Compound; Symmetry; System; Functional; Result
ScAl₃O₆; R-3; lattice fixed to that of GaAl₃O₆; PBEsol; "G_VRH 121.6 GPa; isotropic Young's modulus in the Voigt–Reuss–Hill (VRH) scheme 311.4 GPa; elastic constant C11 454.5 GPa; elastic constant C12 150.7 GPa; elastic constant C13 143.9 GPa"
LaMnGa₂; P4/mmm; -; r2SCAN; "density of states N(E) averaged over approximately EF ± 0.2 eV 0.493 states/eV per atom; mean magnitude of the group velocity on the Fermi surface 4.301 10⁵ m/s; near-EF spin polarization -22.46 %; max. atomic spin moment ms 3.599 μ_B"
PtBi4; P4/nbm; -; PBE; "length of lattice vector a 6.714 Å; lattice parameter c 6.397 Å; volumetric mass density 11.88 g/cm3; mean nearest-neighbour distance 2.955 Å"
CuO; P6₃/mmc; at 4.5 GPa; PBE+D3(BJ); calculated energy gap 0.00 eV